First-principles data

Calculations on PbTiSiO$_{5}$ in C2/c with DFT-HSE06 yield a total magnetic moment per atom of 0.00 Bohr magnetons per atom. With DFT-r2SCAN, we obtain for KGd$_{2}$H$_{2}$Se$_{2}$ in P6$_{3}$/mmc (remark: the magnetic order is undecided) a total magnetic moment per atom of 2.11 Bohr magnetons per atom. With r²SCAN+rVV10, we obtain for Sr$_{2}$HgO$_{3}$ in R$\bar{3}$m a total magnetic moment per atom of 0.00 Bohr magnetons per atom. With DFT-r2SCAN, we obtain for Hf3BN in P21/m a total magnetic moment per atom of 0.00 Bohr magnetons per atom.